Computed values

According to r²SCAN+D3(BJ), ordered In0.75Ga0.25Se (space group Pm) (remark: doubtful: it includes the strain energy of another functional's geometry) has a formation energy of -0.66 eV/atom. According to HSE03, the (100) In3AsSb2 surface (space group I-4m2) (slab thickness = 4.6 Å) has an ionization potential (IP) of 5.11 eV. According to LDA, the (100) ordered Zr0.5Ti0.5Si surface (space group Pmn21) (slab thickness = 7.4 Å) has a WF of 3.98 eV. At the PBEsol level, Pb3ZrTi2O9 (space group Pm) shows a length of lattice vector a of 5.784 angstrom, a lattice constant b of 3.967 angstrom and a c of 8.937 angstrom. According to LDA, the (100) zirconia surface (space group Pca21) (slab thickness = 5.3 Å) has a theoretical E_gap of 3.66 eV. In the lab, bulk ZrO2 (phase not stated) shows a band gap of 5.8 eV (indirect). At the PBE level, the (001) GaAlS3 surface (space group C2/m) (slab thickness = 6.9 Å) shows an average distance from each atom to its closest neighbor of 2.271 angstrom, a slab thickness between the outermost nuclei of 5.573 angstrom and a minimum nearest-neighbour distance of 2.248 angstrom. At the PBEsol level, the neutral Sc vacancy in ordered Sc0.5Al0.5N (space group C2/m) (calculated in a cell of 32 atoms) shows a theoretical largest energy gap near the Fermi level of 1.329 eV and a theoretical energy gap between occupied and unoccupied states of 0.000 eV. At the MACE-MPA-0 (machine-learned potential) level, InGa2Al2Sb5 (space group R3m) shows an elastic stiffness coefficient c44 of 19.80 GPa. According to r2SCAN, the (010) ordered Zr0.5Ti0.5N surface (space group Pmmn) (slab thickness = 4.4 Å) has a WF of 2.56 eV. According to PBE, a thin film exposing the (110) face of Li2GaPTe (film thickness ~10 Å, plane indexed on the ordered lattice, Cu replacing the outermost Li atoms) has a WF of 4.90 eV. According to PET-OMAD-S+D3(BJ) (machine-learned potential), In5P4Sb (space group R3m) (remark: without LO-TO splitting) has a highest-frequency Γ mode without LO–TO splitting of 335 cm^-1. At the LDA level, the neutral N vacancy (site 1 of 6) in HfZrMoN3 (space group P3m1) (calculated in a cell of 48 atoms) shows an electronic density of states near the Fermi level (within about 0.4 eV) of 0.426 states/eV per atom. At the PBE level, the neutral Na vacancy in O3-NaScO2 (calculated in a cell of 28 atoms) shows a mean outward NN displacement Δr around the defect of 0.066 angstrom and a maximum atomic displacement in the host lattice of 0.067 angstrom. According to HSE06@PBE, zinc telluride (space group F-43m) has a theoretical E_gap of 1.95 eV. As measured, ZnTe (F-43m) has a band gap of 2.28 eV (298 K). According to r2SCAN, HfZrTi4N6 (space group Pm) (remark: doubtful: it includes the strain energy of another functional's geometry) has an alloy formation enthalpy from the P2/m parent compounds ZrTi2N3 and HfTi2N3 of -1.544 meV atom⁻¹. According to PBEsol, Cd2Hg2SSe3 (space group Pm) has a mean atomic volume of 27.7 Å³ per atom. At the HSE06@PBE level, SnPtS4 (space group C2/m) shows a theoretical E_gap of 1.58 eV. At the rigid-ion Morse (force field) level, MnNiTiO4 (space group Imma) (remark: not the ground state) shows a mean atomic volume of 11.1 Å³ per atom. At the PET-OMat-S (machine-learned potential) level, zinc silicon nitride (space group R3m) shows a mean atomic volume of 10.8 Å³ per atom. At the RPBE level, the (110) CoPd2Ni surface (space group Pmm2) (slab thickness = 8.5 Å) shows a magnetic moment per atom of 0.83 μB/atom. At the PBE level, 2H-silicon carbide shows a length of lattice vector a of 3.097 angstrom, a c of 5.083 angstrom, a mass per unit volume of 3.155 g/cm3, an average distance from each atom to its closest neighbor of 1.896 angstrom and a minimum interatomic distance excluding H atoms of 1.896 angstrom. In experiments on SiC (P63mc), a = 3.08, c = 5.05 Å (2H (wurtzite)) and the density is 3.2 g/cm³ (2H wurtzite, single crystal, X-ray density, X-ray diffraction). According to PET-OMat-S (machine-learned potential), a neutral native N interstitial in delta-molybdenum mononitride (space group P63mc) (32-atom host supercell, N-rich regime) has a defect formation energy of 6.59 eV. At the LAK level, the neutral Si vacancy (next to 5 Si and 5 W) in ordered WGe0.5Si1.5 (space group Amm2) (supercell size: 36 atoms, reference: pure elements) (remark: doubtful: it includes the strain energy of another functional's geometry) shows a defect formation energy of 2.44 eV. According to PBEsol, ordered Na0.25Li0.75H (space group Pm-3m) has a formation energy of -0.33 eV/atom.